First-principles data

B substituting for Si at the Σ3 (111)[1-10] symmetric tilt grain boundary in diamond-cubic Si, charge 0, one solute atom per 1.16 nm²; HSE06 (remark: not checked against measurements; a carrier is delocalized, so it depends on the cell's size); minimum segregation energy over all sites, relative to a substitutional site in bulk Si (negative if bound): -0.01 eV